First-principles data

formula & case & functional & remark & result \\
\hline
the reaction Al(CH3)2F* → Al(CH3)2* + F* on Mo(110) & - & harmonic transition-state theory on RPBE//rev-vdW-DF2 & a pose with a barely broken bond is lower & log10(k$_f$/s⁻¹) at 200 °C 7.2; log10(k$_f$/s⁻¹) at 300 °C 8.3; log10(k$_f$/s⁻¹) at 400 °C 9.0 \\
reaction Ru(tmm)* → Ru* + tmm* on Ru(10-15) & tmm: trimethylenemethane & harmonic transition-state theory on r2SCAN+rVV10//rev-vdW-DF2 & the same calculation in rev-vdW-DF2 missed its lab check on barriers; the saddle is mainly another motion than the bond's breaking & log10(k$_f$/s⁻¹) at 200 °C 8.2; log10(k$_f$/s⁻¹) at 300 °C 9.0; log10(k$_f$/s⁻¹) at 400 °C 9.5; common logarithm of the rate constant of the back reaction in s⁻¹ per site, at 300 °C and unit coverages 9.3 \\
cyclo[CH$_2$CH$_2$CH$_2$CH$_2$CH]* + * → cyclo[CH$_2$CH$_2$CH$_2$CHCH]* + H* over Rh(211) & - & harmonic transition-state theory on r2SCAN+rVV10//rev-vdW-DF2 & the same calculation in rev-vdW-DF2 missed its lab check on barriers; the slab's lower magnetic state isn't used & log10(k$_f$/s⁻¹) at 200 °C 13.0; log10(k$_f$/s⁻¹) at 300 °C 13.1; log10(k$_f$/s⁻¹) at 400 °C 13.1; common logarithm of the rate constant of the back reaction in s⁻¹ per site, at 300 °C and unit coverages 7.0 \\